Calculated properties

Cs2TaOI4Br (space group I4mm) by GGA-PBEsol (remark: doubtful) => conduction-band effective mass 0.72 m0
In<sub>4</sub>GaP<sub>4</sub>As (space group I-4m2, #119) by GGA-PBEsol => conduction-band effective mass 0.04 m0
Al<sub>2</sub>SnI<sub>6</sub> (space group R3, #146) by PBEsol+D3(BJ) => conduction-band effective mass 0.68 m0
cubic cesium cadmium chloride (space group Pm-3m, #221) by LDA => conduction-band effective mass 0.24 m0
Ba<sub>3</sub>P<sub>2</sub>Se<sub>8</sub> (space group R-3m, #166) by GGA-PBEsol (remark: doubtful: the gap is so narrow that the bands may be inverted) => conduction-band effective mass 0.17 m0
CsRbCdCa2O4 (space group Cm) by r2SCAN+D4 => conduction-band effective mass 0.38 m0
PbFCl-type lanthanum fluoride selenide by r²SCAN => conduction-band effective mass 0.47 m0
HgPb<sub>3</sub>S<sub>3</sub>Se (space group R3m, #160) by TASK => conduction-band effective mass 0.28 m0
ZrSn3S7Se (space group P3m1) by mTASK => conduction-band effective mass 0.67 m0
LaCuO3 (space group Ama2) by r²SCAN => conduction-band effective mass 2.49 m0
CaIn2Te4 (space group I4/m) by r²SCAN => conduction-band effective mass 0.31 m0
RbBaAs (space group P4/nmm, #129) by MGGAC => conduction-band effective mass 0.34 m0
RbNa<sub>2</sub>P (space group Fm-3m, #225) by r²SCAN => conduction-band effective mass 0.16 m0
KLi<sub>2</sub>Cu<sub>3</sub>P<sub>2</sub> (space group R-3m, #166) by HSE (remark: doubtful) => conduction-band effective mass 0.34 m0
AlGaSSe<sub>2</sub> (space group R3m, #160) by OFR2 (remark: doubtful) => conduction-band effective mass 0.18 m0
ScBi<sub>3</sub>Se<sub>4</sub>Cl<sub>4</sub> (space group Cm, #8) by LDA => conduction-band effective mass 0.31 m0